First-principles data

Within r²SCAN+rVV10, orthorhombic ScSi (010) grown on tetragonal CuAlSe₂ (110) (remark: this method failed a lab check: work of separation) is found to have a work of interfacial separation of 1.37 J/m2.